Computed values

compound  system  theory  remark  ⁷¹Ga quadrupole coupling C_Q (eQV_zz/h) [MHz]
amorphous InGaZnO4 (a-InGaZnO4)  Ga atom (bonded to 4 O; 3.54 Å from the defect) at an O vacancy holding one H (charge +1; as H on metal; the missing O was bonded to 1 In, 2 Ga and 1 Zn; nearest metals Zn at 2.0 Å, Ga at 2.2 Å, In at 2.3 Å, Zn at 3.3 Å and Ga at 3.4 Å)  HSE06 on r2SCAN geometries  such values missed their lab check; a learned potential made the glass; includes a lasting rearrangement of the glass  -16.8